Computed values

NaTlSe (#129) by r²SCAN -> formation energy -0.82 eV per atom
P5S (#6) by r²SCAN -> formation energy 0.03 eV per atom